Relaxed structures from a DFT study of an O vacancy near the interface of Al2SiO5 on GaN(0001)

They can include metastable forms and reference structures, such as a clean host or a free molecule. Learned potentials proposed many of the starting structures, and made any amorphous part.

A periodic cell (Al30Ga75H4N75O75Si15, charge +2), relaxed in r2SCAN:
274
Lattice="11.4785 0 0 -0.4415 11.47 0 0.5053 -0.5656 23.5528" pbc="T T T"
N 3.586 0.907 0.044
N 0.463 1.649 0.081
N 2.686 3.951 0.095
N 8.066 5.53 0.076
N 10.278 7.823 0.062
N 7.23 8.577 0.056
N 0.992 10.115 0.055
N 9.38 10.849 0.096
Ga 8.459 0.693 0.53
Ga 5.385 1.476 0.494
Ga 3.62 7.509 0.549
Ga 7.562 3.721 0.569
Ga 4.505 4.494 0.577
Ga 1.406 5.288 0.631
Ga 9.864 5.991 0.62
Ga 6.682 6.801 0.634
Ga 5.844 9.805 0.58
Ga 2.811 10.539 0.612
Ga 2.242 2.178 0.702
Ga 10.695 2.99 0.679
Ga 0.58 8.31 0.666
Ga 8.933 9.056 0.733
Ga -0.332 11.36 0.734
N 8.471 0.671 2.506
N 5.399 1.433 2.486
N 7.595 3.73 2.534
N 5.844 9.865 2.546
N 2.292 2.181 2.631
N 10.691 2.971 2.621
N 4.509 4.485 2.558
N 1.421 5.287 2.591
N 9.823 6.028 2.582
N 6.718 6.796 2.597
N 3.611 7.547 2.55
N 0.559 8.32 2.606
N 2.756 10.604 2.576
N 8.945 9.084 2.654
N -0.346 11.364 2.655
Ga 6.713 0.172 3.182
Ga 3.646 0.913 3.205
Ga 8.908 2.455 3.185
Ga 5.829 3.216 3.171
Ga 2.747 3.989 3.197
Ga 11.141 4.762 3.232
Ga 8.044 5.517 3.194
Ga 4.941 6.276 3.182
Ga 1.881 7.052 3.25
Ga 10.274 7.805 3.247
Ga 7.155 8.58 3.22
Ga 4.077 9.325 3.192
Ga 9.352 10.879 3.243
Ga 0.529 1.685 3.264
Ga 1.003 10.101 3.253
N 8.924 2.455 5.147
N 5.835 3.226 5.14
N 6.722 0.17 5.151
N 3.633 0.923 5.176
N 0.538 1.685 5.217
N 2.741 3.989 5.169
N 11.145 4.76 5.186
N 8.053 5.525 5.16
N 4.944 6.29 5.156
N 1.872 7.062 5.211
N 10.274 7.827 5.204
N 7.159 8.59 5.184
N 4.072 9.343 5.17
N 0.991 10.113 5.212
N 9.368 10.88 5.196
Ga 11.575 -0.101 5.848
Ga 8.486 0.681 5.803
Ga 5.398 1.445 5.78
Ga 2.311 2.206 5.809
Ga 10.687 2.972 5.79
Ga 7.604 3.735 5.766
Ga 4.509 4.507 5.771
Ga 1.433 5.272 5.809
Ga 9.82 6.04 5.797
Ga 6.71 6.797 5.776
Ga 3.644 7.567 5.824
Ga 8.928 9.092 5.819
Ga 5.828 9.859 5.808
Ga 2.757 10.61 5.835
Ga 0.558 8.339 5.853
N 5.394 1.455 7.738
N 10.696 2.978 7.748
N 7.614 3.741 7.73
N 4.504 4.517 7.744
N 6.706 6.802 7.74
N 11.57 -0.106 7.831
N 8.502 0.682 7.764
N 2.301 2.211 7.792
N 1.438 5.288 7.777
N 9.838 6.056 7.755
N 3.648 7.573 7.805
N 0.577 8.365 7.829
N 8.935 9.09 7.79
N 5.817 9.864 7.782
N 2.749 10.613 7.822
Ga 5.837 3.247 8.326
Ga 8.056 5.545 8.316
Ga 6.728 0.188 8.357
Ga 3.642 0.931 8.391
Ga 0.516 1.695 8.389
Ga 8.938 2.47 8.374
Ga 2.75 4.007 8.383
Ga 11.148 4.759 8.357
Ga 4.96 6.282 8.399
Ga 1.886 7.067 8.422
Ga 10.288 7.838 8.411
Ga 7.155 8.582 8.382
Ga 4.067 9.345 8.475
Ga 0.996 10.144 8.515
Ga 9.348 10.865 8.453
N 6.727 0.212 10.296
N 8.948 2.493 10.346
N 5.838 3.263 10.281
N 11.163 4.756 10.315
N 8.076 5.572 10.252
N 7.136 8.575 10.327
N 3.642 0.945 10.358
N 0.489 1.692 10.363
N 2.739 4.012 10.391
N 4.959 6.248 10.412
N 1.907 7.065 10.405
N 10.351 7.839 10.381
N 4.051 9.32 10.507
N 9.301 10.855 10.452
N 0.998 10.193 10.58
Ga 2.264 2.197 10.849
Ga 7.614 3.807 10.833
Ga 5.419 1.463 10.879
Ga 9.84 6.054 10.855
Ga 6.747 6.798 10.94
Ga 8.445 0.73 11.001
Ga 10.693 3.007 10.976
Ga 4.518 4.462 10.965
Ga 1.409 5.294 10.962
Ga 5.868 9.891 10.952
Ga 11.471 -0.053 11.082
Ga 3.662 7.499 11.057
Ga 0.621 8.357 11.053
Ga 8.906 9.022 11.052
Ga 2.822 10.684 11.193
H 8.88 8.566 12.511
O 5.455 1.863 12.721
O 2.222 2.119 12.735
O 7.539 3.885 12.677
O 9.767 5.681 12.694
O 5.902 10.3 12.689
O 6.833 6.49 12.754
O 11.06 0.422 12.918
O 8.32 1.146 12.88
O 11.097 3.167 12.896
O 1.083 5.538 12.851
O 1.245 8.312 12.92
O 3.559 6.764 13.036
O 3.284 11.122 12.974
O 4.189 4.143 13.079
Al 3.88 2.319 13.405
Al 7.075 2.332 13.407
Al 0.602 1.795 13.524
Al 11.084 4.829 13.489
Al 8.18 5.451 13.484
Al 1.903 6.757 13.837
Al 9.5 0.266 13.94
Si 4.162 5.515 14.007
O 8.15 10.17 14.003
O 10.556 9.141 14.234
Si 6.475 10.156 14.153
Si 0.638 9.027 14.315
Al 6.516 7.172 14.415
Si 3.366 -0.265 14.527
O 8.273 7.118 14.623
O 1.477 10.402 14.564
O 5.457 5.857 14.845
O 6.015 8.745 14.775
Al 8.957 8.747 14.793
O 3.526 1.413 14.909
O 8.689 4.485 14.867
O 6.756 2.566 15.037
O 2.87 5.464 15.039
O 6.546 -0.152 15.18
O 0.808 1.585 15.182
O 11.174 5.223 15.249
O 1.023 7.644 15.211
O 9.699 0.81 15.54
O 3.667 10.536 15.85
Si 9.735 4.722 16.001
O 8.796 9.259 16.406
Al 0.787 0.521 16.497
Si 6.562 2.464 16.584
Al 11.505 6.674 16.563
Al 5.786 -0.276 16.735
O 0.116 10.293 16.66
Al 3.393 2.167 16.81
O 10.117 3.319 16.756
O 5.194 1.544 16.901
O 1.855 3.348 16.877
Al 2.839 4.987 16.87
O 9.684 6.074 16.937
Al 9.424 1.412 17.119
O 2.455 0.668 17.3
O 6.68 3.888 17.281
O 7.623 1.483 17.439
O 1.476 6.039 17.361
O 4.059 3.786 17.523
Al 2.841 10.568 17.476
Al 0.267 3.127 17.578
O 3.864 6.578 17.62
O 6.71 6.728 17.7
O 6.602 10.1 17.727
O 11.217 7.91 17.766
Si 8.219 9.678 17.809
O 11.284 1.335 17.855
O 2 9.08 17.996
Si 0.293 9.373 17.961
Al 8.423 6.676 18.241
O 9.363 -0.301 18.283
O 4.339 10.832 18.276
Al 2.343 7.28 18.368
Si 5.3 6.855 18.465
Al 5.531 4.034 18.571
O 8.452 8.4 18.783
O 11.334 4.033 19.004
O 9.164 2.47 19.142
O 8.848 5.233 19.234
O 4.985 8.276 19.189
Al 5.546 9.987 19.23
O 11.355 10.246 19.225
Al 10.765 0.14 19.271
Al 7.529 1.694 19.369
Si 9.789 3.984 19.53
O 5.307 5.539 19.495
O 6.161 2.76 19.622
O 7.125 0.047 19.994
O 2.067 6.967 19.997
O 10.673 0.889 20.922
O 5.384 9.957 21.077
O 10.153 3.698 21.162
O 1.755 -0.382 21.334
O 7.735 2.04 21.267
O 1.419 2.548 21.315
O 2.323 4.71 21.282
O 9.382 7.249 21.297
O 6.34 7.462 21.335
O 4.607 2.61 21.418
O 2.921 9.027 21.361
O 8.06 9.796 21.351
Si 6.243 2.928 21.489
O 6.674 4.475 21.462
Al 5.635 5.855 21.502
O 0.299 6.005 21.452
Si 2.387 6.345 21.456
O 4.027 6.669 21.485
O 0.226 8.628 21.458
Si 6.779 10.745 21.494
Al 9.464 2.096 21.636
Al 0.461 4.201 21.573
Al 4.59 8.416 21.572
Al 7.924 8.081 21.71
Al 0.836 0.975 21.778
Al 3.048 3.197 21.802
Si 1.514 9.574 21.83
Si 10.869 7.291 21.854
H 4.03 0.338 22.576
H 8.525 4.984 22.608
H 9.886 10.206 22.629
N 7.188 -0.363 23.255
N 6.326 2.668 23.396
N 2.303 6.505 23.364
N 9.465 1.911 23.488
N 11.673 4.15 23.507
N 5.461 5.696 23.529
N 4.622 8.718 23.515

A periodic cell (Al30Ga75H4N75O75Si15, charge +2), relaxed in HSE06:
274
Lattice="11.4785 0 0 -0.4415 11.47 0 0.5053 -0.5656 23.5528" pbc="T T T"
N 3.591 0.94 0.046
N 4.964 6.305 0.022
N 1.005 10.151 0.047
N 0.469 1.676 0.064
N 2.692 3.983 0.097
N 8.067 5.565 0.077
N 10.289 7.853 0.07
N 7.248 8.613 0.084
N 9.389 10.882 0.093
Ga 8.472 0.738 0.513
Ga 5.386 1.51 0.502
Ga 7.569 3.744 0.544
Ga 10.686 3.016 0.648
Ga 4.503 4.525 0.596
Ga 1.418 5.323 0.63
Ga 9.867 6.022 0.626
Ga 3.621 7.553 0.572
Ga 5.855 9.841 0.588
Ga 2.816 10.579 0.614
Ga 2.243 2.208 0.699
Ga 6.701 6.84 0.662
Ga 0.595 8.344 0.656
Ga 8.952 9.095 0.743
Ga -0.324 11.393 0.726
N 8.473 0.706 2.491
N 5.399 1.463 2.485
N 7.597 3.758 2.516
N 5.848 9.898 2.547
N 2.291 2.212 2.624
N 10.688 2.999 2.595
N 4.509 4.517 2.565
N 1.423 5.319 2.584
N 9.823 6.06 2.579
N 6.722 6.828 2.607
N 3.611 7.582 2.556
N 0.562 8.353 2.594
N 2.757 10.639 2.572
N -0.345 11.396 2.645
N 8.95 9.118 2.657
Ga 6.717 0.206 3.177
Ga 3.645 0.947 3.201
Ga 8.91 2.486 3.175
Ga 5.834 3.245 3.165
Ga 2.743 4.019 3.193
Ga 11.14 4.787 3.215
Ga 8.047 5.542 3.187
Ga 4.942 6.308 3.183
Ga 1.877 7.083 3.243
Ga 10.277 7.836 3.241
Ga 7.159 8.615 3.219
Ga 4.079 9.363 3.189
Ga 1.003 10.133 3.245
Ga 9.352 10.917 3.235
Ga 0.525 1.72 3.251
N 6.719 0.201 5.144
N 8.922 2.482 5.136
N 5.834 3.25 5.131
N 8.05 5.551 5.146
N 4.941 6.32 5.146
N 3.63 0.955 5.167
N 0.532 1.719 5.201
N 2.734 4.016 5.157
N 11.138 4.786 5.166
N 1.863 7.09 5.193
N 10.267 7.855 5.192
N 7.154 8.622 5.175
N 4.069 9.38 5.155
N 0.986 10.145 5.199
N 9.359 10.914 5.186
Ga 11.567 -0.065 5.828
Ga 8.477 0.713 5.801
Ga 5.395 1.471 5.777
Ga 2.305 2.234 5.797
Ga 10.682 3.004 5.783
Ga 7.604 3.764 5.751
Ga 4.504 4.533 5.752
Ga 1.424 5.298 5.793
Ga 9.817 6.065 5.782
Ga 6.711 6.826 5.76
Ga 3.635 7.603 5.794
Ga 0.55 8.368 5.836
Ga 8.924 9.123 5.804
Ga 5.824 9.89 5.798
Ga 2.753 10.644 5.822
N 5.387 1.471 7.739
N 10.687 3.01 7.741
N 7.615 3.77 7.706
N 4.495 4.538 7.712
N 9.828 6.076 7.736
N 6.705 6.83 7.718
N 11.552 -0.068 7.801
N 8.481 0.711 7.766
N 2.293 2.232 7.777
N 1.424 5.31 7.753
N 3.63 7.615 7.753
N 0.561 8.39 7.802
N 8.923 9.118 7.768
N 5.807 9.888 7.768
N 2.741 10.648 7.805
Ga 5.839 3.276 8.294
Ga 8.049 5.567 8.3
Ga 4.936 6.322 8.338
Ga 6.713 0.196 8.37
Ga 3.629 0.962 8.384
Ga 0.506 1.726 8.374
Ga 8.928 2.503 8.367
Ga 2.741 4.033 8.361
Ga 11.138 4.791 8.358
Ga 1.881 7.091 8.384
Ga 10.271 7.856 8.382
Ga 7.145 8.611 8.364
Ga 9.337 10.891 8.427
Ga 4.056 9.37 8.451
Ga 0.977 10.175 8.466
N 5.853 3.286 10.226
N 8.06 5.595 10.245
N 6.702 0.201 10.332
N 0.476 1.724 10.346
N 8.937 2.523 10.339
N 2.727 4.032 10.346
N 11.146 4.794 10.326
N 4.915 6.311 10.292
N 1.899 7.085 10.342
N 10.321 7.851 10.339
N 7.122 8.601 10.314
N 3.63 0.973 10.382
N 9.285 10.875 10.42
N 4.03 9.354 10.479
N 0.966 10.231 10.495
Ga 5.424 1.523 10.83
Ga 2.245 2.249 10.845
Ga 6.69 6.813 10.831
Ga 7.6 3.835 10.851
Ga 4.524 4.505 10.902
Ga 1.42 5.328 10.937
Ga 9.812 6.08 10.876
Ga 11.453 -0.026 11.042
Ga 8.437 0.755 10.964
Ga 10.685 3.036 10.967
Ga 3.63 7.536 11.048
Ga 0.596 8.374 10.974
Ga 8.898 9.036 11.01
Ga 5.841 9.885 11.003
Ga 2.771 10.678 11.1
H 8.912 8.57 12.484
O 5.416 1.841 12.713
O 2.192 2.037 12.728
O 7.537 3.89 12.7
O 4.603 4.507 12.743
O 9.699 5.707 12.729
O 6.546 6.362 12.658
O 1.231 8.407 12.709
O 8.243 1.114 12.833
O 1.159 5.537 12.826
O 5.786 9.895 12.799
O 10.996 0.42 12.88
O 11.104 3.193 12.885
O 3.66 -0.285 13.05
O 3.775 6.921 13.025
Al 3.797 1.551 13.308
Al 7.034 2.338 13.399
Al 11.108 4.883 13.435
Si 5.095 5.89 13.395
Al 0.553 1.778 13.521
Al 8.065 5.513 13.569
Al 9.42 0.24 13.878
Al 2.293 6.303 13.99
O 8.124 10.104 13.988
Si 0.708 8.765 14.181
Si 6.448 9.987 14.239
O 10.62 8.843 14.32
O 8.164 7.077 14.641
O 1.525 10.115 14.626
Al 8.964 8.675 14.733
Si 2.878 10.975 14.658
O 8.604 4.507 14.921
O 5.613 5.897 14.903
O 3.456 1.165 15.002
O 1.197 7.415 15.042
O 6.466 -0.215 15.121
O 6.888 2.44 15.059
O 2.87 5.149 15.094
O 6.1 8.702 15.134
O 0.779 1.463 15.154
O 11.146 5.159 15.222
O 9.621 0.77 15.469
Al 6.628 7.135 15.578
O 3.681 10.36 15.95
Si 9.719 4.672 15.992
Al 0.139 6.595 16.43
O 8.738 9.142 16.369
Al 0.834 0.525 16.549
Si 6.582 2.436 16.583
Al 5.763 -0.35 16.707
O 0.086 10.327 16.694
O 10.083 3.27 16.766
Al 2.731 4.769 16.757
O 5.223 1.496 16.883
Al 3.404 2.076 16.861
O 1.785 3.163 16.937
O 9.694 6.022 16.923
Al 9.419 1.317 17.047
O 6.6 3.887 17.223
O 2.478 0.59 17.383
O 1.508 5.942 17.369
O 6.733 6.853 17.386
O 7.68 1.551 17.507
Al 11.676 3.083 17.638
O 3.979 3.711 17.591
O 3.923 6.767 17.588
O 11.25 7.865 17.58
Al 2.859 10.494 17.578
O 6.63 10.143 17.702
Si 8.219 9.659 17.76
O 11.236 1.3 17.873
Si 0.276 9.325 17.915
O 1.97 9.034 18.024
O 9.38 -0.343 18.217
Al 8.546 6.695 18.2
Al 2.357 7.215 18.331
O 4.369 10.822 18.315
Si 5.338 6.937 18.382
Al 5.487 4.035 18.538
O 8.438 8.383 18.753
O 11.291 4.058 19.012
O 5.231 8.32 19.185
O 11.276 10.112 19.22
Al 10.76 0.06 19.264
O 8.835 5.293 19.252
O 5.479 5.615 19.322
Al 5.627 10.05 19.251
Al 7.502 1.738 19.4
O 9.133 2.53 19.366
O 6.125 2.788 19.618
Si 9.776 4.052 19.593
O 7.167 0.055 19.995
O 2.095 6.964 19.977
O 10.678 0.885 20.884
O 5.392 10.002 21.096
O 10.163 3.788 21.215
O 1.744 -0.368 21.304
O 7.657 2.034 21.311
O 1.405 2.58 21.324
O 2.333 4.731 21.298
O 9.401 7.291 21.311
O 4.579 2.57 21.428
Si 2.404 6.369 21.446
O 4.055 6.684 21.449
O 6.353 7.5 21.409
O 2.935 9.04 21.36
O 8.064 9.82 21.364
Al 9.438 2.138 21.529
Si 6.195 2.936 21.508
O 6.589 4.491 21.454
O 0.328 6.044 21.462
O 0.25 8.646 21.473
Si 6.789 10.775 21.518
Al 0.472 4.24 21.612
Al 5.653 5.913 21.628
Al 4.612 8.451 21.598
Al 7.943 8.114 21.748
Al 0.827 0.994 21.76
Al 3.04 3.211 21.809
Si 1.53 9.6 21.826
Si 10.888 7.32 21.869
H 4.042 0.381 22.581
H 8.54 5.029 22.611
H 9.894 10.234 22.63
N 7.195 -0.333 23.267
N 9.466 1.945 23.422
N 6.31 2.707 23.411
N 2.326 6.541 23.354
N 11.683 4.189 23.525
N 4.629 8.753 23.528

A periodic cell (Al30Ga75H4N75O75Si15, charge +1, net moment 1 μB), relaxed in HSE06:
274
Lattice="11.4785 0 0 -0.4415 11.47 0 0.5053 -0.5656 23.5528" pbc="T T T"
N 3.583 0.913 0.041
N 0.466 1.649 0.072
N 2.693 3.95 0.107
N 8.071 5.539 0.08
N 10.277 7.832 0.074
N 7.229 8.587 0.055
N 0.989 10.122 0.053
N 9.375 10.857 0.085
Ga 8.454 0.709 0.502
Ga 5.383 1.482 0.494
Ga 7.57 3.723 0.554
Ga 4.509 4.5 0.586
Ga 1.416 5.287 0.642
Ga 9.867 5.996 0.626
Ga 6.689 6.809 0.635
Ga 3.629 7.519 0.551
Ga 5.844 9.819 0.57
Ga 2.81 10.546 0.606
Ga 2.241 2.179 0.704
Ga 10.687 2.988 0.662
Ga 0.58 8.318 0.668
Ga 8.93 9.068 0.73
Ga -0.338 11.366 0.727
N 8.469 0.682 2.484
N 5.397 1.441 2.48
N 7.598 3.737 2.521
N 3.614 7.557 2.544
N 5.845 9.876 2.534
N 2.291 2.187 2.627
N 10.689 2.975 2.604
N 4.511 4.494 2.559
N 1.426 5.293 2.592
N 9.824 6.036 2.58
N 6.72 6.805 2.591
N 0.56 8.328 2.6
N 8.944 9.094 2.646
N 2.756 10.613 2.566
N -0.348 11.372 2.644
Ga 6.714 0.182 3.171
Ga 3.646 0.921 3.2
Ga 8.908 2.463 3.175
Ga 5.833 3.224 3.164
Ga 2.75 3.995 3.196
Ga 11.142 4.765 3.22
Ga 8.044 5.523 3.187
Ga 4.944 6.285 3.178
Ga 1.883 7.06 3.243
Ga 10.273 7.814 3.239
Ga 7.154 8.59 3.211
Ga 4.079 9.336 3.183
Ga 1.003 10.111 3.243
Ga 9.348 10.892 3.229
Ga 0.527 1.694 3.255
N 6.722 0.183 5.136
N 8.924 2.466 5.133
N 5.836 3.236 5.126
N 8.051 5.532 5.147
N 4.947 6.299 5.141
N 3.635 0.935 5.163
N 0.538 1.698 5.201
N 2.744 3.997 5.158
N 11.145 4.766 5.168
N 1.873 7.071 5.192
N 10.271 7.836 5.187
N 7.157 8.6 5.167
N 4.074 9.356 5.151
N 0.992 10.126 5.193
N 9.366 10.893 5.177
Ga 11.575 -0.088 5.83
Ga 8.484 0.694 5.791
Ga 5.398 1.459 5.772
Ga 2.312 2.216 5.801
Ga 10.687 2.983 5.781
Ga 7.602 3.744 5.759
Ga 4.512 4.517 5.765
Ga 1.434 5.28 5.795
Ga 9.821 6.046 5.779
Ga 6.711 6.807 5.767
Ga 3.646 7.578 5.806
Ga 0.558 8.35 5.833
Ga 8.926 9.104 5.799
Ga 5.828 9.87 5.796
Ga 2.759 10.622 5.822
N 8.499 0.698 7.745
N 5.394 1.473 7.724
N 10.697 2.991 7.734
N 7.61 3.75 7.716
N 4.505 4.528 7.726
N 1.439 5.294 7.748
N 9.838 6.058 7.727
N 6.708 6.813 7.723
N 11.57 -0.087 7.8
N 2.303 2.222 7.774
N 3.649 7.587 7.763
N 0.574 8.376 7.793
N 8.933 9.104 7.758
N 5.82 9.877 7.759
N 2.751 10.629 7.794
Ga 6.723 0.201 8.342
Ga 5.832 3.264 8.334
Ga 11.154 4.772 8.347
Ga 8.057 5.551 8.299
Ga 3.644 0.945 8.381
Ga 0.519 1.709 8.375
Ga 8.939 2.486 8.364
Ga 2.753 4.021 8.374
Ga 4.952 6.299 8.391
Ga 1.892 7.077 8.394
Ga 10.283 7.843 8.37
Ga 7.156 8.595 8.364
Ga 9.351 10.88 8.42
Ga 4.065 9.351 8.457
Ga 0.997 10.156 8.48
N 8.083 5.573 10.229
N 6.724 0.23 10.276
N 3.646 0.965 10.343
N 0.494 1.709 10.344
N 8.953 2.51 10.331
N 5.83 3.286 10.286
N 11.172 4.77 10.303
N 1.904 7.079 10.336
N 10.331 7.839 10.319
N 7.145 8.589 10.31
N 2.74 4.024 10.362
N 4.949 6.277 10.362
N 4.053 9.339 10.446
N 9.309 10.875 10.403
N 0.994 10.205 10.517
Ga 2.27 2.218 10.843
Ga 7.611 3.818 10.833
Ga 9.842 6.061 10.838
Ga 5.421 1.485 10.882
Ga 1.43 5.324 10.945
Ga 6.732 6.798 10.888
Ga 5.855 9.9 10.922
Ga 11.479 -0.043 11.04
Ga 8.449 0.739 10.958
Ga 10.702 3.025 10.965
Ga 4.507 4.514 10.979
Ga 0.606 8.355 10.97
Ga 8.918 9.038 11.003
Ga 3.647 7.529 11.118
Ga 2.821 10.682 11.136
H 9.028 8.677 12.491
O 5.479 1.84 12.743
O 2.217 2.073 12.723
O 7.568 3.868 12.681
O 9.804 5.689 12.682
O 6.874 6.461 12.682
O 5.921 10.295 12.659
O 8.33 1.115 12.835
O 1.17 5.504 12.847
O 1.073 8.26 12.799
O 11.056 0.404 12.886
O 11.12 3.176 12.886
O 3.585 7.033 12.899
O 3.283 11.074 12.921
O 4.157 4.092 12.967
Al 3.875 2.25 13.42
Al 7.112 2.308 13.396
Al 0.594 1.776 13.511
Al 11.142 4.852 13.47
Al 8.211 5.459 13.481
Al 2.116 6.724 13.755
Al 9.49 0.218 13.886
O 8.13 10.129 13.995
Si 6.449 10.104 14.13
Si 0.622 8.926 14.219
Al 6.434 7.115 14.29
Si 4.327 4.848 14.425
O 10.553 9.03 14.439
O 1.414 10.332 14.414
Si 3.299 -0.347 14.457
O 8.204 7.094 14.595
O 5.974 8.683 14.709
O 8.749 4.491 14.849
O 5.589 5.692 14.823
Al 8.898 8.7 14.825
O 3.488 1.298 14.877
O 6.953 2.467 15.058
O 2.946 5.461 15.077
O 1.162 7.599 15.107
O 6.484 -0.244 15.186
O 0.796 1.58 15.173
O 11.202 5.245 15.246
O 9.689 0.779 15.474
O 3.545 10.481 15.826
Si 9.765 4.741 16.002
Al 0.106 6.715 16.445
O 8.679 9.287 16.402
Al 0.954 0.678 16.578
Si 6.618 2.445 16.58
Al 5.642 -0.343 16.688
Al 3.484 2.237 16.787
O 10.12 3.337 16.781
O 0.712 10.437 16.816
O 5.244 1.533 16.86
O 1.814 3.402 16.874
Al 2.806 4.988 16.917
O 9.697 6.081 16.937
Al 9.446 1.349 17.04
O 6.608 3.886 17.244
O 2.562 0.857 17.4
O 1.482 6.103 17.388
Al 2.651 10.579 17.424
O 7.71 1.568 17.496
O 11.166 8.05 17.485
Al 0.247 3.175 17.61
O 4.015 3.791 17.629
O 3.893 6.54 17.663
O 6.721 6.722 17.749
Si 8.156 9.684 17.821
O 6.543 10.114 17.763
O 11.275 1.342 17.853
Si 0.383 9.356 17.99
Al 8.444 6.688 18.229
O 2.031 9.002 18.181
O 4.221 10.763 18.21
O 9.346 -0.29 18.252
Al 2.419 7.256 18.436
Si 5.319 6.841 18.508
Al 5.528 4.032 18.588
O 8.451 8.41 18.78
O 11.338 4.045 19.054
O 4.957 8.254 19.224
Al 5.444 9.994 19.21
O 11.257 10.193 19.191
Al 10.734 0.131 19.265
O 9.177 2.498 19.341
O 8.872 5.266 19.254
Al 7.536 1.712 19.392
O 5.327 5.53 19.536
O 6.177 2.781 19.638
Si 9.802 4.028 19.595
O 7.09 0.07 19.994
O 2.066 6.918 20.04
O 10.685 0.883 20.909
O 5.351 9.97 21.062
O 10.171 3.755 21.224
O 1.737 -0.398 21.314
O 7.697 2.014 21.315
O 1.425 2.549 21.33
O 2.319 4.706 21.332
O 9.385 7.276 21.312
O 6.338 7.467 21.349
O 8.029 9.808 21.341
O 4.61 2.617 21.425
O 2.913 9.008 21.377
Si 6.243 2.93 21.511
O 6.683 4.474 21.492
Al 5.645 5.854 21.522
O 0.296 6.009 21.488
Si 2.397 6.338 21.503
O 4.035 6.66 21.512
O 0.227 8.625 21.462
Si 6.749 10.757 21.476
Al 9.454 2.12 21.564
Al 0.472 4.21 21.614
Al 4.592 8.411 21.569
Al 7.918 8.098 21.712
Al 0.836 0.972 21.77
Al 3.051 3.192 21.817
Si 1.511 9.569 21.834
Si 10.869 7.295 21.871
H 4.031 0.348 22.576
H 8.532 4.993 22.614
H 9.886 10.21 22.622
N 7.174 -0.361 23.244
N 9.467 1.919 23.446
N 6.32 2.676 23.413
N 2.308 6.51 23.382
N 11.683 4.156 23.533
N 5.467 5.702 23.541
N 4.622 8.726 23.512
